PtInAl in F-43m | LDA | elastic constant C44 29.42 GPa
LiCo3O6 in C2/m, +1% biaxial strain in the (001) plane | vdW-DF-C09 | net magnetic moment 0.20 μB/atom
10H-SiC in P3m1 | GFN1-xTB (tight binding) | mean electron effective mass 0.60 m_e; vs experiment: SiC (α, wurtzite, P63mc): electron mass = 0.6 m_e
CuCoAl2 in P4/mmm | PBE | formation energy -0.41 eV/atom